Calculated properties

compound & symmetry & system & theory & remark & equilibrium activation energy of diffusion by Ta vacancies, from its most stable site (Ta-rich) [eV] & equilibrium activation energy of diffusion by Ta vacancies, from its most stable site (N-rich) [eV] \\
\hline
tantalum mononitride (TaN) & No. 189 & Sc solute, element-rich limits at μ_i = μ_i(pure element) or where a vacancy formation energy reaches zero, other compounds neglected & RPBE on r2SCAN geometries & the same calculation in r2SCAN missed its lab check; may not be converged with the cell's size; this route is in doubt & 6.14 & 4.18 \\